First-principles data

We ran r2SCAN+rVV10 on In2SSe2 in C2/m and found that its conduction-band effective mass is 0.15 m₀. When BaTlSb in P6<sub>3</sub>mc, No. 186 is calculated with r2SCAN+SOC (remark: doubtful), the conduction-band effective mass is 0.35 m₀.